- V3TiNa3O8 (C2/m): HSE06 calculated band gap 2.34 eV
- InSeF (C2/m): HSE06 calculated band gap 1.86 eV
- C11H8N3NiS4 (P-1): HSE06 calculated band gap 1.07 eV
- Zr3Mn2Si3 (Cmcm): r2SCAN calculated band gap 0.00 eV
- AgLi2Cl3 (Fdd2): HSE06 calculated band gap 4.66 eV
- SrI2·H2O (Pnma): HSE06 calculated band gap 4.77 eV
- AuMn2I8 (C2/m): HSE06 calculated band gap 0.00 eV
- KPdCmO3 (C2/m): r2SCAN calculated band gap 0.83 eV
- CaTiV(PO4)3 (Cc): HSE06 calculated band gap 2.59 eV
- Cs2ZrBr2F4 (I4/mmm): HSE06 calculated band gap 5.74 eV
- MnPt3Te8 (R-3m): HSE06 calculated band gap 0.00 eV
- C7H15NO3 (P21): HSE06 calculated band gap 6.86 eV
- ordered Cs0.25Rb0.75Br (Pm-3m): HSE06 calculated band gap 5.39 eV
- NiPbNa2F6 (C2/m): r2SCAN+U calculated band gap 4.56 eV
- Hf2CoIr (P4/mmm): r2SCAN calculated band gap 0.00 eV
- Pd12Fe3Cr (P4/mmm): HSE06 calculated band gap 0.00 eV